Calculated properties

Compound  System  Functional  Remark  (+1/0) level relative to the valence band maximum [eV]  Pressure coefficient of the (+1/0) transition level relative to the valence band maximum [meV/GPa]  Pressure derivative of the (+1/0) level depth below the conduction-band minimum [meV/GPa]
aluminium nitride  defect pair of B on the Al site and Mg on the Al site, in its lowest form at each charge  DD-r2SCAN  not checked against measurements  0.72  -8  51